First-principles data

Formula; Space group; Case; Functional; Remark; Result
MoNbB; Cmcm; -; DFT (PBEsol); -; formation enthalpy -0.55 eV atom⁻¹
MgCaS₂; P3m1; (101̄1) facet; DFT (r2SCAN); may be polar; surface energy 0.69 J m-2
ScAgBa₂O₄; P4/mmm; (110) facet; DFT (r2SCAN); -; ionization potential 4.90 eV
WV₈Bi₇O₃₂; P1; -; hybrid DFT (HSE06); -; theoretical smallest valence-to-conduction band separation at the same k-point 1.72 eV